Calculations on CuMg5O6 (C2/m) with r²SCAN+U yield a shear modulus μ of 103 GPa and an E of 256 GPa.
With r²SCAN+rVV10, we obtain for the Bi2Ca3La3Te4(01-14) surface (P-3m1) a workfunction of 3.05 eV.